Compound	Case	Theory	Remark	Isotropic ²⁷Al HFCC [MHz]	²⁷Al dipolar hyperfine coupling b (A∥ = a_iso + 2b) [MHz]
wurtzite AlN	Zn_Al defect, charge 0, spin 1/2, about C3v symmetry, nucleus: Al with 4 N at 1.89 to 1.90 Å, 4.91 Å from the atom with the most spin, mean of 3 alike	DD-PBE0 on HSE06 geometries	the isotropic part lacks core polarization	1.01	1.04
theta-Al2O3	Si_Al defect, charge 0, spin 1/2, on the Al site with 4 O at a mean 1.77 Å, about C1 symmetry, nucleus: Al with 6 O at 1.82 to 2.01 Å, 3.28 Å from the atom with the most spin	PBEsol on HSE06 geometries	this charge is never the stable one; the isotropic part lacks core polarization	99.4	3.36